First-principles data

(100) SnP2O6 surface in P21/c, Sn termination above O by r2SCAN+rVV10 => surface relaxation Δz of the outer Sn atoms (relative to the slab center, outward positive) -0.02 Å
(001) RuRhS4 surface in P21/c, 2 S termination above RhRu by r²SCAN => surface relaxation Δz of the outer S atoms (relative to the slab center, outward positive) -0.03 Å
Hf9Mo4Si in P63/mmc, (0001) surface, ending in half a plane of Mo over 3 Hf by r²SCAN => surface relaxation Δz of the outer Mo atoms (relative to the slab center, outward positive) -0.26 Å
(201) C6H6Cl2FeN2S2 surface in C2/c, H termination above H, C, C (out of CCl), Cl (out of CCl), H, S, N and FeC2 by r2SCAN+rVV10 => surface relaxation Δz of the outer H atoms (relative to the slab center, outward positive) 0.06 Å